Task: estimate the HISS result for gold on the hafnium site (Au_Hf) in monoclinic HfO2 [P2_1/c, #14] (net spin moment: 0 μB for charge -1, 1 μB for charge -2).
Answer: mass-weighted displacement ΔQ between the charge states (-1/-2) 2.69 amu^½ Å and largest displacement of an atom between the charge states (-1/-2) 0.17 Å

Q: What does r²SCAN give for oxygen on the nitrogen site (O_N) in cubic BN [F-43m, #216] (most stable geometry for each charge state) (remark: not checked against measurements)?
A: The lowest principal value of the elastic dipole (positive if it expands the crystal) (charge -1, Fermi level at the valence band top) is 3.2 eV, the middle principal value of the elastic dipole (positive if it expands the crystal) (charge -1, Fermi level at the valence band top) is 13.6 eV and the highest principal value of the elastic dipole (positive if it expands the crystal) (charge -1, Fermi level at the valence band top) is 17.5 eV.